Q: What does DFT (LDA) give for CoNi2SiGe5 [Imm2]?
A: The density of states within about 0.4 eV of the Fermi level is 0.371 states/eV per atom.

Task: estimate the DFT (r2SCAN) result for N substituting for S in rock-salt ScS [Fm-3m] (1 in 16).
Answer: density of states within about 0.4 eV of the Fermi level 0.508 states/eV per atom